Simulation summary

| Formula | Symmetry | Case | Method | Remark | Result |
|---|---|---|---|---|---|
| H interstitial in 3:1:2 (In:W:Zn) amorphous In-W-Zn oxide | - | averaged over samples, E$_{F}$ at the CBM, relative to ½H$_{2}$ | HISS | a learned potential made the glass; not checked against measurements; single trapped electrons weren't searched, and may be lower in hybrids | lowest defect formation energy over all sites, charge state +1 -0.39 eV; formation energy of the charge -1 defect at its most stable site, with only hydrides counted in the -1 state -0.40 eV |
| monoclinic hafnium oxide | - | Cu at an interstitial site neighboring Si incorporated on the Hf sublattice (Cu$_{i}$–Si$_{Hf}$), charge +3, atom: O with 1 Cu at 1.82 Å, 1 Si at 1.86 Å and 2 Hf at 2.43 to 2.52 Å, 1.8 Å from the defect | PBEsol ΔSCF on r2SCAN geometries | such values missed their lab check; less sure, as charge may have moved towards the hole | O 1s BE shift referenced to the same crystallographic site in the pristine host 1.60 eV; O 1s XPS chemical shift vs. the mean of all oxygen sites in the defect-free crystal 1.36 eV |
| ZnInGaO4 | R3m | Ag on In's site, ordered model, neutral, 2 unpaired electrons, 1e20 defects/cm³ | HSE06 (partly with r2SCAN force constants) + T-matrix and Boltzmann transport | the same calculation in r2SCAN missed its lab check; leaves out scattering by the defect's spin or reorientation; the change in the bonds probably reaches beyond the atoms calculated; the real, disordered material conducts heat much less well | mean phonon-defect scattering rate at 0.5 THz (force-constant perturbation only) 0.0099 ns⁻¹; mean phonon-defect scattering rate at 1 THz (force-constant perturbation only) 0.15 ns⁻¹; mean phonon-defect scattering rate at 1.5 THz (force-constant perturbation only) 0.98 ns⁻¹; mean phonon-defect scattering rate at 2 THz (force-constant perturbation only) 2.3 ns⁻¹; mean phonon-defect scattering rate at 3 THz (force-constant perturbation only) 56 ns⁻¹; mean phonon-defect scattering rate at 4 THz (force-constant perturbation only) 9.9 ns⁻¹ |
| single F atom on free-standing nanoporous graphene (one hexagon of six C atoms removed, 6 pore-edge atoms substituted by N) | - | - | r2SCAN+rVV10 | - | ΔZPE of the barrier for passing through the sheet, from the landing site -0.05 eV |
| orthorhombic (Pca2_1) Hf$_{0.5}$Zr$_{0.5}$O$_{2}$(001) ferroelectric capacitor with N-terminated TiN(111) electrodes at zero bias | - | t = 8 cation planes, cation-ordered alloy, rock-salt TiN strained to lattice-match the film, sharp single-domain model, P measured from the cubic fluorite phase, 1/2 O vacancies per outermost cation at the top interface, P directed toward the top interface | PBEsol on r2SCAN+rVV10 geometries | the same calculation in HSE06 missed its lab check; an electrode reconstructed | φ$_{Bn}$ at the interface where P points from the electrode into the film 2.22 eV; electron injection barrier at the electrode to which the polarization points 2.41 eV; φ$_{Bp}$ at the interface where P points from the electrode into the film 1.85 eV; hole Schottky barrier height with polarization pointing toward the interface 1.66 eV |
| beta-Ga2O3 | C2/m | vacancy of Ga next to interstitial H, on the Ga site with 4 O neighbours at a mean 1.84 Å, net spin 1 μB at charge -1 and 0 μB at charge -2, in a metastable form at charge -1 | HSE06 + one-dimensional multiphonon theory | the carrier changes its orbital on the way; such values missed their lab check badly, and real capture can be far faster | direct MPE electron capture cross section at room temperature (initial charge -1) 1.6e-20 cm²; direct MPE electron capture cross section at 150 K (initial charge -1) 7.5e-22 cm²; direct MPE electron capture cross section at 450 K (initial charge -1) 1.3e-19 cm²; electron capture coefficient C$_{n}$ at room temperature by direct multiphonon capture, initial charge state -1 3.5e-13 cm³/s; local Arrhenius activation energy of the electron-capture cross-section σ$_{n}$ at about 300 K, trap charge -1 before capture 0.13 eV |
| gas-phase protolysis SiH(N(CH3)2)(OCH3)2 + CH3OH → Si(N(CH3)2)(OCH3)3 + H2 | - | - | ωB97M-V//ωB97X-D3(BJ) | - | ΔH$_{rxn}$ at 298 K -112.5 kJ mol⁻¹; Gibbs free energy of the products relative to the reactants at 100 °C and 1 bar -93.2 kJ mol⁻¹; Gibbs free energy of the products relative to the reactants at 200 °C and 1 bar -88.0 kJ mol⁻¹; Gibbs free energy of the products relative to the reactants at 300 °C and 1 bar -83.0 kJ mol⁻¹; Gibbs free energy of the products relative to the reactants at 400 °C and 1 bar -78.1 kJ mol⁻¹ |
| gas-phase dissociative electron attachment e⁻ + La(iPr-fmd)3 → La(iPr-fmd)2⁻ + iPr-fmd | - | iPr-fmd: N,N'-diisopropylformamidinato | r2SCAN-D4//ωB97X-D3(BJ) | not checked against measurements | thermochemical reaction threshold ΔE(0 K) 4.61 eV |
| polar o-Hf$_{0.5}$Zr$_{0.5}$O$_{2}$ co-doped with cation-site La (3.12%) and anion-site F (1.56%) | - | no applied stress, one quasirandom Zr$_{16}$Hf$_{15}$LaO$_{63}$F supercell, lowest-energy route found for polarity inversion of 32 f.u., path unconstrained | DFT-PBEsol | not checked against measurements | ferroelectric switching barrier 48.0 meV per formula unit |
| 4H-silicon carbide | P6$_{3}$mc | Ti incorporated on the Si sublattice neighboring F incorporated on the C sublattice (TiSi–FC), 4H polytype, charge 0, spin 1/2, on the hexagonal site of Si and the quasi-cubic site of C, about Cs symmetry, nucleus: C with 4 Si at 1.89 to 1.93 Å, 3.48 Å from the atom with the most spin, mean of 2 alike | DFT-HSE06 | - | ¹³C Fermi contact term a 26.7 MHz; ¹³C anisotropic hyperfine parameter b (A∥ = a + 2b) 2.86 MHz; Voronoi spin population of the atom 0.034 electrons; spin-up minus spin-down s occupation in the atom's PAW sphere 0.004 electrons; spin-up minus spin-down p occupation in the atom's PAW sphere 0.014 electrons |
| wurtzite zinc oxide | P6$_{3}$mc | Ga incorporated on the Zn sublattice neighboring Ag incorporated on the Zn sublattice (GaZn–AgZn), ground-state configuration in each charge state | DFT-HSE06 | it may have changed its form; not checked against measurements | change in defect formation energy at -2% biaxial strain in the (001) plane for charge state +1, with the Fermi level at the VBM 132 meV |
| atomic Cl on the Si-terminated hexagonal MoSi2(10-11) surface | - | 1.4 Cl/nm², most stable site | rev-vdW-DF2 | - | maximum host-atom displacement 0.69 Å; lattice distortion energy of the host 0.53 eV |